Calculated properties

| crystal | case | functional | minimum Hirshfeld spin population ρ_s of an individual OH ligand | maximum spin population on an individual hydroxide ligand from Hirshfeld analysis |
|---|---|---|---|---|
| gaseous InCl(OH)2⁺ | doublet, cation of: chlorodihydroxoindium | ωB97X-D3(BJ) | 0.00 | 0.98 |